Calculated properties

With r2SCAN, we obtain for GeSi2C3 (P3m1) (remark: without LO-TO splitting) a top zone-centre optical mode of 924 cm⁻¹.